DFT results

Sr₃Fe₂O₅Br₂ (space group #139) | r2SCAN+U+rVV10 | E_exfol 20.1 meV Å⁻²
CoTaTe₂ (space group #14) | r2SCAN+rVV10 | E_exfol 23.4 meV Å⁻²
CdI2-type germanium disulphide | r2SCAN+rVV10 | E_exfol 17.4 meV Å⁻²